Calculated properties

At the DFT-r2SCAN level, Hf3AsN (Cmcm) shows a N(EF) of 0.28 per eV per atom.
At the DFT-r2SCAN level, La7Ir4Pd (Cm) shows a N(EF) of 0.63 per eV per atom.
At the DFT-r2SCAN level, Ti4WC4N (R-3m) shows a N(EF) of 0.33 per eV per atom.
At the DFT-r2SCAN level, orthorhombic Au3 Cu3 Zn2 (Immm) shows a N(EF) of 0.23 per eV per atom.
According to r2SCAN+rVV10, monoclinic Cr1 Cs1 Cu1 Se1 Te2 (P2₁/m) has a N(EF) of 0.26 per eV per atom.
At the DFT-r2SCAN level, KIr2As2 (I4/mmm) shows a N(EF) of 0.25 per eV per atom.
At the DFT-r2SCAN level, Pd2InS3 (P-3m1) shows a N(EF) of 0.39 per eV per atom.
According to DFT-r2SCAN, orthorhombic Ca7 Ge1 N2 Sn2 (Cmmm) has a N(EF) of 0.079 per eV per atom.
According to DFT-r2SCAN, tetragonal Rh3 Ru1 Zn2 (P4/mmm) has a N(EF) of 0.59 per eV per atom.
At the DFT-r2SCAN level, monoclinic La3 Pd8 Zn3 (C2/m) shows a N(EF) of 0.51 per eV per atom.
At the DFT-r2SCAN level, rhombohedral Al1 Ga2 La1 Pt4 (R-3m) shows a N(EF) of 0.25 per eV per atom.
At the DFT-r2SCAN level, monoclinic Ag4 Cu1 Pd1 (C2/m) shows a N(EF) of 0.28 per eV per atom.
At the DFT-r2SCAN level, monoclinic Ba2 Ga1 Pd6 Sn1 (C2/m) shows a N(EF) of 0.35 per eV per atom.
At the DFT-r2SCAN level, Ba2Ga7Si (P-4m2) shows a N(EF) of 0.24 per eV per atom.
At the DFT-r2SCAN level, hexagonal C2 Nb3 Zn1 (P6₃/mmc) shows a N(EF) of 0.37 per eV per atom.
At the DFT-r2SCAN level, tetragonal Au1 In3 Pt12 (P4/mmm) shows a N(EF) of 0.98 per eV per atom.